rutile GeO₂ (P4₂/mnm), vacancy-N pair (VO–NO), spin-1/2 center with charge 0 and roughly C_2v symmetry
functional: PBEsol on HSE06 geometries
remark: this charge is never the stable one
integrated spin density summed over all Ge sites: 0.51 electrons
integrated spin density summed over all N sites: 0.07 electrons
integrated spin density summed over all O sites: 0.42 electrons